First-principles data

## HfTiN2 (space group P-6m2)
DFT (LDA) results
lattice parameter a: 3.007 angstrom
lattice parameter c: 5.186 angstrom
crystallographic density D_x: 10.40 g cm⁻³
mean nearest-neighbour (NN) spacing: 2.152 angstrom
average distance between N and its 6 nearest neighbours: 2.167 angstrom

## WMoSe4 (space group P-6m2)
PBE+D3(BJ) results
lattice parameter a: 3.276 angstrom
lattice parameter c: 12.74 angstrom
crystallographic density D_x: 8.352 g cm⁻³
mean nearest-neighbour (NN) spacing: 2.530 angstrom
average distance between Mo and its 6 nearest neighbours: 2.526 angstrom

## rock-salt CdTe (space group Fm-3m)
DFT-PBE results
lattice parameter a: 6.127 angstrom
crystallographic density D_x: 6.931 g cm⁻³
mean nearest-neighbour (NN) spacing: 3.063 angstrom
average distance between Te and its 6 nearest neighbours: 3.063 angstrom
lab value: CdTe (sphalerite, F-43m): density 5.8569 g/cm³ (298 K, X-ray density)

## Ge2SbBiSe5, sheet, two layers, turned 180°, Se over a deeper Se
rev-vdW-DF2 results
lattice parameter a: 4.046 angstrom
mean nearest-neighbour (NN) spacing: 2.824 angstrom
vertical height h between the lowest and highest atoms: 29.84 angstrom
distance between the centres of the two layers: 16.32 angstrom